Computed values

H-passivated Si(001)-2×1, band of the symmetric B-H stretch of BH2 bonded to two Si (one mode per cell) at the reacting site after the step BH3(g) + H* → BH2* + H2(g) (at a surface Si atom), in-plane cell area of 2.4 nm²
functional: rev-vdW-DF2
remark: the product may have lower forms
bond length averaged over the stretching bonds: 1.213 Å

Ge(100)-(2×1), with one OH and one H on each dimer, and every OH on the same side of the row, band of the Ge-H stretch of GeH bonded to three Ge (one mode per cell) at the reacting site after the step O-H* + MoO2Cl2 → O-MoO2Cl* + HCl, 1.3 nm² cell
functional: PBEsol
remark: the product may have lower forms
bond length averaged over the stretching bonds: 1.546 Å

α-cristobalite SiO2(101) with 4.9 single silanols per nm², band of the O-H stretch of weakly hydrogen-bonded OH bonded to Si (one mode per cell) at the reacting site before the step O-H* + RuCp2 → O-Ru(C5H5)* + CpH, 1.6 nm² cell
functional: PBEsol
bond length averaged over the stretching bonds: 0.985 Å

hydroxylated m-HfO2(-111) with 2.3 terminal and 2.3 bridging OH groups per nm², band of the O-H stretch of OH bonded to Hf (one mode per cell) at the reacting site before the step O-H* + SiMe3(NMe2) → O-SiMe3* + HNMe2, in-plane cell area of 1.3 nm²
functional: PBEsol
bond length averaged over the stretching bonds: 0.972 Å

a-Si3N4 surface model with NH2 and NH terminations (areal densities of 4.3 and 4.3 nm⁻², respectively), band of the antisymmetric N-H stretch of NH2 bonded to Si (the higher in wavenumber of 2 such; one mode per cell), in-plane cell area of 1.2 nm²
functional: r2SCAN+rVV10
remark: one small patch, and a learned potential made the glass
bond length averaged over the stretching bonds: 1.011 Å
longitudinal interatomic force constant (Cartesian IFC) of the bond: 41.9 eV/Å²

GaN(10-10), with one F on each top Ga and one H on each top N, band of the antisymmetric Ga-N stretch of NH bonded to three Ga (mixed with the skeletal bend at NH bonded to three Ga; skeletal bend at Ga bonded to F and three N; 11 modes per cell), in-plane cell area of 1.0 nm²
functional: PBEsol
bond length averaged over the stretching bonds: 1.942 Å

4H-SiC(0001), with one H on each top Si atom, band of the Hf-Cl stretch of Cl bonded to Hf (mixed with the motion of the slab's own bonds; 2 modes per cell) at the reacting site after the step Si-H* + HfCl4 → Si-HfCl3* + HCl, 1.0 nm² cell
functional: PBEsol
remark: the product may have lower forms
bond length averaged over the stretching bonds: 2.313 Å

fluorinated α-Al2O3(0001), with 5.1 terminal F and 5.1 bridging F per nm², band of the Al-F stretch of F bonded to Al (mixed with the motion of the slab's own bonds; 7 modes per cell), in-plane cell area of 1.4 nm²
functional: rev-vdW-DF2
bond length averaged over the stretching bonds: 1.643 Å

Ru(0001) with no preadsorbed species, band of the Ru-O stretch of O bonded to Mo and Ru (one mode per cell) at the reacting site after the step MoOCl4 → MoOCl3* + Cl*, in-plane cell area of 1.0 nm²
functional: PBEsol
remark: the product may have lower forms
bond length averaged over the stretching bonds: 2.042 Å

Si0.25Ge0.75(001) slab with 2×1 reconstruction and H passivation of the remaining surface sites, band of the symmetric Si-H stretch of SiH3 bonded to Si (2 modes per cell) at the reacting site after the step Si2H6(g) → SiH3* + SiH3* (at the two atoms of one dimer (bare Si and bare Si)), in-plane cell area of 2.5 nm²
functional: rev-vdW-DF2
remark: the product may have lower forms
bond length averaged over the stretching bonds: 1.497 Å

Si0.5Ge0.5(100)-(2×1), with one H on each dimer atom, band of the antisymmetric C-H stretch of CH3 bonded to N (the lower in wavenumber of 2 such; 9 modes per cell) at the reacting site after the step Si-H* + Hf(NMe2)4 → Si-Hf(NMe2)3* + HNMe2, 1.2 nm² cell
functional: PBEsol
remark: one random arrangement of the alloy; the product may have lower forms
bond length averaged over the stretching bonds: 1.112 Å

amorphous InGaZnO4 surface with 6.9 OH groups per nm², band of the O-H stretch of OH bonded to Ga (one mode per cell), in-plane cell area of 1.2 nm²
functional: PBEsol
remark: one small patch, and a learned potential made the glass
bond length averaged over the stretching bonds: 0.971 Å

AlN(10-10) with all Al on-top sites singly occupied by NH2 and all N on-top sites by H, band of the antisymmetric N-H stretch of weakly hydrogen-bonded NH2 bonded to Al and Mo (one mode per cell) at the reacting site after the step N-H* + MoO2Cl2 → N-MoO2Cl* + HCl, in-plane cell area of 0.9 nm²
functional: r2SCAN+rVV10
remark: the product may have lower forms
bond length averaged over the stretching bonds: 1.021 Å
longitudinal interatomic force constant (Cartesian IFC) of the bond: 38.9 eV/Å²